We ran r²SCAN+rVV10 on the reaction O-V(NMe2)3* + H2O + H2O → O-V(NMe2)2(OH)* + HNMe2 + H2O (co-reactant's ligand exchange; following O-H* + V(NMe2)4 → O-V(NMe2)3* + HNMe2; the grafted V is bonded to one O of the surface) on α-cristobalite SiO2(101) with 4.9 single silanols per nm² (1.63 nm² cell) (remark: this method missed its lab check on barriers; the reference surface isn't in its lowest form; the reference surface relaxed to a lower form) and found that its barrier height referenced to the adsorbed state is 0.19 eV, its relative energy of the transition state (zero = separated reactants) is -0.42 eV, its backward barrier from the adsorbed products is 0.83 eV and its ΔE‡_overall, largest rise from any state to a subsequent one, desorption step included is 1.15 eV.
When the etch step (*Ge)2(*GeH)Ge• + CH2F2(g) → (*Ge)2(*GeH)GeF + CH2F(g) (the dangling bond taking F from CH2F2) on Ge(100)-(2×1), with one H on each dimer atom (1.28 nm² cell) is calculated with r²SCAN+rVV10 (remark: this method missed its lab check on barriers; semilocal DFT tends to lower or remove radicals' barriers), the E_act (adsorbed reactants → TS) is 1.22 eV, the transition state energy E_TS referenced to the free reactants is 1.00 eV, the backward barrier from the surface-bound products is 0.96 eV and the ΔE_overall (maximum of later-state minus earlier-state energy, incl. desorption) is 1.22 eV.